DFT results

hexagonal CsBa3La4Au12Zn4 (space group No. 191) | r²SCAN | surface energy of the most stable facet and termination: 0.18 J m⁻² | work function of the most stable termination of the lowest-energy surface: 2.12 eV
orthorhombic Sr2Bi2O5 (space group No. 62) | G0W0 with the Bethe-Salpeter equation (from r²SCAN) | calculated E_g^opt (G0W0+BSE): 3.36 eV | lowest G₀W₀-BSE excitation energy at Q = 0: 3.42 eV | calculated exciton binding energy included in the optical gap: 0.62 eV